Simulation summary

Ta-Nb-Au-Ag compound TaNbAu8Ag2 in P4/mmm, 2:2 superlattice by GAM => volume per atom 18.5 Å³ per atom